Computed values

According to r2SCAN, LiAg3Ir2O6 (space group C2/m) has a Curie temperature (Tc) of 267 K, a MFA critical temperature T_c of 430 K, a Weiss constant θ of 430 K and an energy width of the spin-wave spectrum of 458 meV.
At the r2SCAN level, AuScSr (space group P4/nmm, #129) shows a μ_0M of 0.081 T and a spin polarization of the density of states at the Fermi level of -15 %.
At the r2SCAN level, double perovskite Ba₂O₆OsY shows a Weiss constant θ of -379 K. Measurements on it find a Curie-Weiss temperature of -700 K (double perovskite).
According to r2SCAN+rVV10 shifted to the HSE06 gap, BrCs₂I₅Nb (space group I4mm, #107) has a computed E_onset − E_g of 0.74 eV, a direct-transition absorption onset at α = 10 × 10⁴ cm⁻¹ of 2.55 eV, a direct absorption coefficient at 589 nm of 1.4 per μm and an ideal PCE at 0.5 μm absorber thickness (direct transitions only) of 14.0 %.
At the r2SCAN level, Pd₉SbZn₂ (space group P4/mmm, #123) shows an unscreened Drude plasma energy of 3.97 eV, a minimum unscreened plasma energy over polarizations of 3.85 eV, a plasmonic quality factor −ε_1/ε_2 at 633 nm of 0.39, an α_s (opaque sample) of 35 %, a luminous transmittance T_lum for a 10 nm thin film of 19 % and a hyperbolic spectral bandwidth Δ(ħω) of 0.00 eV.
At the r2SCAN+rVV10 shifted to the HSE06 gap level, C₁₄H₁₁ClN₄O₂S (space group P1̄, #2) shows a principal refractive index at 589 nm (35° from a) of 1.84, a n(589 nm) at 52° from c of 1.98 and a refractive index for 589 nm light polarised at an angle of 24° to the b-axis of 2.06.
According to r2SCAN+rVV10, As₃Ba₈I₄N (space group R3̄m, #166) has a N 2p orbital occupancy per atom of 4.7, a mean energy of the filled nitrogen 2p states measured from the valence band edge of -0.29 eV, an I 5p orbital occupancy per atom of 5.7 and a mean energy of the filled iodine 5p states measured from the valence band edge of -3.59 eV.
According to r2SCAN, La₄Sn₃Y (space group I4/mcm, #140) has a mean Y spin moment together with the spin it induces in its surroundings of 1.7 μB.
At the r2SCAN+rVV10 level, Ba₂CuS₅Sn (space group Cmc2₁, #36) shows a V/N of 25.0 A^3/atom.
At the r2SCAN level, Ba2Zn4GeSi3 (space group P-4m2) shows a magnitude of e²qQ/h at the Ge site of 75.7 MHz and a maximum germanium nuclear quadrupole resonance (NQR) frequency of 12.6 MHz.
According to r2SCAN+rVV10, C16H12O (space group P-1) has an E(VB) − E(VB−1) of 0.06 eV.
According to r2SCAN+rVV10, Pt₂S₆Sb (space group C2/m, #12) has a reflectance at 450 nm of 46 %, a reflectance at 550 nm of 40 %, a reflectance at 633 nm of 38 % and a reflectance at 650 nm of 37 %.
At the HSE06 level, Ca₃MoN₄ (space group Pnma, #62) shows a computed band-gap energy of 2.93 eV.
According to r2SCAN, RhTe (space group P6₃/mmc, #194) has a product of resistivity and electron mean free path along the least favourable axis of 12.5 ×10⁻¹⁶ Ω m².
According to r2SCAN+rVV10, C₁₁H₁₁BrN₂O₂S (space group P1̄, #2) has a second-order elastic constant C11 of 19.7 GPa, a second-order elastic constant C12 of 15.0 GPa, a second-order elastic constant C13 of 8.5 GPa, a second-order elastic constant C22 of 24.4 GPa, a second-order elastic constant C23 of 6.7 GPa and a second-order elastic constant C33 of 15.8 GPa.
According to r2SCAN, C₂MgSc₄Te (space group P6̄m2, #187) has a Sc 3d orbital occupancy per atom of 1.8, a C 2p orbital occupancy per atom of 3.6, an occupied C 2p band centre relative to E_F of -2.30 eV, a Te 5s orbital occupancy per atom of 1.7, an occupied Te 5s band centre relative to E_F of -12.14 eV and a Te 5p orbital occupancy per atom of 4.6.
According to HSE06, BaCa₂EuOSb₂ (space group I4mm, #107) has a computed smallest valence-to-conduction band separation at the same k-point of 0.76 eV.
At the r2SCAN level, HfN₂Nb (space group Pbcm, #57) shows a Hf-5d N(E_F) per eV per Hf atom of 0.35, a Nb-4d N(E_F) per eV per Nb atom of 0.58 and a N-2p N(E_F) per eV per N atom of 0.078.
According to r2SCAN+rVV10, MoSe₂Te₆W₃ (space group P3m1, #156) has a conduction-band effective mass of 0.46 m0.
According to r2SCAN, La₂MgO₆Zr (space group P2₁/c, #14) has a V/N of 13.3 A^3/atom.
According to r2SCAN, Ge₂Ir₂La (space group P4/nmm, #129) has a Bader volume averaged over La sites of 20.1 Å³, a Bader volume averaged over Ir sites of 22.1 Å³ and a Bader volume averaged over Ge sites of 14.6 Å³.
At the r2SCAN level, SrGaSi (space group Pmmm) shows an unscreened plasma frequency of 3.79 eV, a √⟨v_F²⟩ of 6.30 ×10⁵ m/s, a bulk resistivity × electron mean free path of 22.3 ×10⁻¹⁶ Ω m², a minimum plasma frequency of 2.81 eV, an ω_p,max of 4.25 eV and a resistivity × MFP along the best axis of 17.4 ×10⁻¹⁶ Ω m².
At the r2SCAN level, Cu₃F₁₂HgRb₂ (space group C2/m, #12) shows a V/N of 14.8 A^3/atom.
According to r2SCAN+U, LiNiO₄Pt (space group Imma, #74) has an absolute value of the spin moment μ_S at the Ni site (SOC included) of 1.11 μB.